Computed values

F6 Ir1 Na1 [#148] by DFT (PBEsol) (remark: doubtful: it relaxed to a cell whose proportions differ from the given one's by over 8%) -> density of states within about 0.2 eV of the Fermi energy 0.959 states/eV per atom, spin polarization P close to the Fermi level -100 %, largest atomic spin magnetic moment 0.994 μ_B
NiAs-type TiSe [#194], +2% (11-20) biaxial strain by HSE06 hybrid DFT -> density of states within about 0.2 eV of the Fermi energy 0.299 states/eV per atom, E(ε) − E(0) 8.761 meV per atom, average in-plane stress (tensile positive) 4.734 GPa